Simulation summary

RPBE//rev-vdW-DF2 gives monoclinic palladium boride Pd5B2 (C2/c) (remark: not checked against measurements; counts from a falsely ferromagnetic state of an element) an energy of formation of -0.26 eV/atom. As measured, it has a formation enthalpy of -179.3 kJ/mol, or -0.2655 eV/atom (Mn5C2 type).
RPBE//rev-vdW-DF2 gives delta-MoN (P63mc) (remark: not checked against measurements) an energy of formation of -0.22 eV/atom. In experiments on MoN (phase not stated), the formation enthalpy is -17 kcal/mol.
r2SCAN+rVV10//rev-vdW-DF2 gives tetragonal V-Zn compound V4Zn5 (I4/mmm) (remark: not checked against measurements) an energy of formation of -0.09 eV/atom.
RPBE//rev-vdW-DF2 predicts that monoclinic hafnium oxide (P2_1/c) (remark: not checked against measurements) has an energy of formation of -3.26 eV/atom. In the lab, HfO2 (P21/c) shows a formation enthalpy of -1144.7 kJ/mol (monoclinic, 298 K).
r2SCAN+rVV10//rev-vdW-DF2 predicts that monoclinic MoBr4 (molybdenum tetrabromide) (C2/m) (remark: not checked against measurements; open d shells are described poorly without a U) has an energy of formation (from solid Mo and Br₂ gas) of -0.88 eV/atom.
RPBE on rescaled r2SCAN geometries gives trigonal Ta2C (tantalum hemicarbide) (P-3m1) an energy of formation of -0.65 eV/atom. Measurements on Ta2C (cph metal sublattice) find a formation enthalpy of -210 kJ/mol (298 K).
optB88-vdW//rev-vdW-DF2 gives NbCl4 (C2/m) (remark: not checked against measurements) an energy of formation of -1.55 eV/atom. In the lab, it shows a formation enthalpy of -695 kJ/mol (298 K).
optB88-vdW//rev-vdW-DF2 predicts that monoclinic PtF5 (platinum pentafluoride) (P2_1/c) (remark: not checked against measurements; open d shells are described poorly without a U) has an energy of formation of -1.29 eV/atom.